r²SCAN+U gives NiPtRhIrO6 (R3) (remark: the magnetic order is undecided) a maximum local magnetic moment of 1.66 μ_B, a μ_0M_s of 0.22 T and a ferromagnetic stabilization energy relative to the lowest competing magnetic order of 0.0 meV per magnetic atom. DFT (r2SCAN) gives CaLaNiN2 (Pnma) (remark: the magnetic order is undecided) a maximum local magnetic moment of 0.68 μ_B, a μ_0M_s of 0.00 T, an abs(P(E$_{F}$)) of 0.00 % and a ferromagnetic stabilization energy relative to the lowest competing magnetic order of -2 meV per magnetic atom. DFT (r2SCAN) gives ScMgRuSb (F-43m) a maximum local magnetic moment of 0.80 μ_B, a μ_0M_s of 0.00 T, an abs(P(E$_{F}$)) of 0.00 % and a ferromagnetic stabilization energy relative to the lowest competing magnetic order of -13.4 meV per magnetic atom. r²SCAN+U predicts that V8O8(CO2)F8 (P-1) has a maximum local magnetic moment of 1.53 μ_B, a μ_0M_s of 0.57 T and a ferromagnetic stabilization energy relative to the lowest competing magnetic order of 2 meV per magnetic atom. DFT (r2SCAN) predicts that Co$_{5}$Pt$_{2}$ (#12) has a maximum local magnetic moment of 2.07 μ_B, a μ_0M_s of 1.40 T, an abs(P(E$_{F}$)) of 66 % and a ferromagnetic stabilization energy relative to the lowest competing magnetic order of 88 meV per magnetic atom. r²SCAN+U gives Mg8Ni5O14 (P-1) a maximum local magnetic moment of 1.68 μ_B, a μ_0M_s of 0.00 T and a ferromagnetic stabilization energy relative to the lowest competing magnetic order of -15 meV per magnetic atom. DFT (r2SCAN) gives FeCoB (#69) a maximum local magnetic moment of 2.40 μ_B, an abs(P(E$_{F}$)) of 59 % and a ferromagnetic stabilization energy relative to the lowest competing magnetic order of 102 meV per magnetic atom. r²SCAN+rVV10 predicts that CsBa$_{3}$ (#225) (remark: the magnetic order is undecided) has a maximum local magnetic moment of 0.26 μ_B, a μ_0M_s of 0.00 T and an abs(P(E$_{F}$)) of 0.00 %. DFT (r2SCAN) gives MnPd$_{3}$ (#194) a maximum local magnetic moment of 4.21 μ_B, a μ_0M_s of 0.98 T, an abs(P(E$_{F}$)) of 68 % and a ferromagnetic stabilization energy relative to the lowest competing magnetic order of 12 meV per magnetic atom. As measured, MnPd3 (phase not stated) has an ordered moment of 4 μB (for Mn, neutron diffraction). DFT (r2SCAN) gives Ta$_{2}$VMoC$_{4}$ (#194) a maximum local magnetic moment of 0.69 μ_B, a μ_0M_s of 0.00 T, an abs(P(E$_{F}$)) of 0.00 % and a ferromagnetic stabilization energy relative to the lowest competing magnetic order of -32 meV per magnetic atom. DFT (r2SCAN) predicts that V$_{3}$Mn$_{15}$Fe$_{3}$Si$_{7}$ (#146) has a maximum local magnetic moment of 2.98 μ_B, a μ_0M_s of 0.15 T and an abs(P(E$_{F}$)) of 100 %. hybrid DFT (HSE06) gives Rh$_{2}$B (#136) a maximum local magnetic moment of 0.45 μ_B and a μ_0M_s of 0.30 T.